Computed values

Calculations on Ge4La5Y (P2_1/m, monoclinic) with DFT-r2SCAN yield a density of 5.91 g/cm³, an energy above competing phases of 63 meV/atom, a cohesive energy of 4.79 eV/atom and a states at Fermi level of 0.44 per eV per atom. With DFT-r2SCAN, we obtain for BW4 (Cmcm, orthorhombic) a net magnetic moment of 0.0 μB per atom. With DFT-r2SCAN, we obtain for Al3O6Sb (Cmc2_1, orthorhombic) a net magnetic moment of 0.0 μB per atom. With r2SCAN+U, we obtain for CoIrO3 (Pmn2_1, orthorhombic) a net magnetic moment of 0.0 μB per atom. Calculations on Ge3Mn5 (P6_3/mcm, hexagonal) with DFT-r2SCAN yield a bulk modulus of 104 GPa. Calculations on NbNi3O6 (C2, monoclinic) with r2SCAN+U yield a density of 5.39 g/cm³ and an energy above competing phases of 147 meV/atom. With DFT-r2SCAN, we obtain for FeHfMnN3 (Cmc2_1, orthorhombic) a density of 7.75 g/cm³, an energy above competing phases of 35 meV/atom and a cohesive energy of 5.69 eV/atom. With DFT-r2SCAN, we obtain for Ba3O7V2 (P2_1/m, monoclinic) a largest atomic moment of 0.73 μB, a magnetisation of 0.00 T and a lead of parallel spins over the best other order of -26 meV per magnetic atom. With r2SCAN+rVV10, we obtain for RuSb4Y3 (P-3m1, trigonal) (remark: the magnetic order is undecided) a net magnetic moment of 0.0 μB per atom. Calculations on ScMg2Si2 (P42/mnm) with DFT-r2SCAN yield a volume of 19 Å³ per atom. With DFT-r2SCAN, we obtain for O2P2Sr5 (Cmcm, orthorhombic) a net magnetic moment of 0.0 μB per atom. Calculations on BeCu2GeSe4 (Pmn2_1, orthorhombic) with r2SCAN+rVV10 yield a net magnetic moment of 0.0 μB per atom.